DFT results

Calculations on indium gallium sulfide (InGaS₂) [P3m1, No. 156] with PBE+D3(BJ) yield a hole effective mass m_h* harmonically averaged over directions of 0.308 mₑ. Calculations on Nb₂CN [P3̄m1, No. 164] (under biaxial strain of +2% in the (0001) plane, other dimensions fixed) with DFT-PBEsol yield an electronic density of states near the Fermi level (within about 0.2 eV) of 0.462 states/eV per atom, an E_strained − E_unstrained of 19.18 meV atom⁻¹ and a direction-averaged in-plane stress σ_ip (positive for tension) of 14.16 GPa. Calculations on intermetallic SrMnIn₂ [I4/mmm, No. 139] with DFT (LDA) (remark: not the ground state) yield an electronic density of states near the Fermi level (within about 0.2 eV) of 0.867 states/eV per atom, a spin polarization around the Fermi energy of -22.55 % and a max. atomic spin moment m_s of 3.562 Bohr magnetons. Calculations on LaYN2 [P4/mmm] with revTPSS yield a V/N of 17 Å3/atom. With PET-OMAD-S (machine-learned potential), we obtain for HgZnSSe [R3m, No. 160] (under biaxial strain of +2% in the (0001) plane) a V/N of 24 Å3/atom. With SCAN, we obtain for zirconium titanium vanadium nitride (ZrTiV₂N₄) [P2/m, No. 10] (under biaxial strain of +2.4% in the (001) plane) (remark: doubtful) an electronic density of states near the Fermi level (within about 0.2 eV) of 0.556 states/eV per atom. Calculations on hafnium zirconium titanium oxide (HfZr₂TiO₈) [Pm, No. 6] (-1% uniaxial deformation along [001]) with DFT (LDA) yield an electron effective mass m* of 1.01 mₑ. Calculations on magnesium cadmium oxide (MgCd₇O₈) [Pm, No. 6] with MACE-MPA-0 (machine-learned potential) yield a formation energy per atom of -1.3 eV per atom. Calculations on MoPt5 [Cm] (+1% biaxial strain in the (001) plane) with DFT-PBE yield a calculated band gap of 0.0 eV. With DFT (LDA), we obtain for Hf₂SiO [R3̄m, No. 166] (remark: doubtful) an electronic density of states near the Fermi level (within about 0.2 eV) of 0.237 states/eV per atom. With PW91, we obtain for intermetallic AuCuAl₄ [I422, No. 97] (-1% uniaxial deformation along [001]) an electronic density of states near the Fermi level (within about 0.2 eV) of 0.329 states/eV per atom. With CHGNet 0.3.0 (machine-learned potential), we obtain for intermetallic Fe₃Ni [Fm3̄m, No. 225] (at 6 GPa) a V/N of 11 Å3/atom. With PET-OMat-S (machine-learned potential), we obtain for FeNiP₂Br₂ [Pm, No. 6] a formation energy per atom of -0.2 eV per atom. Calculations on NbW2MoSe8 [Pmm2] (-3.6% uniaxial strain along [001], other dimensions held) with DFT (LDA) (remark: doubtful: the average over energy may be far from the value at the Fermi level itself, and can even change the other way) yield an electronic density of states near the Fermi level (within about 0.4 eV) of 0.286 states/eV per atom. With MACE-MPA-0 (machine-learned potential), we obtain for Sr2ZrHfO6 [Amm2] a formation energy per atom of -3.4 eV per atom. Calculations on Re4Te7S [Cm] with r2SCAN+rVV10 yield an electronic density of states near the Fermi level (within about 0.4 eV) of 0.309 states/eV per atom.